Formula & Symmetry & Method & Result \\
\hline
tetragonal LaPtAl3 & I4mm, no. 107 & r2SCAN & cell volume per atom 20.4 Å³/atom \\
cubic Pd6InSn & Fm-3m, no. 225 & PBEsol & min. optical phonon freq. at Γ (imag. as negative) 49.85 cm^-1; electron-phonon interaction constant lambda 0.279; electron mean free path at 300 K 8.161 nm \\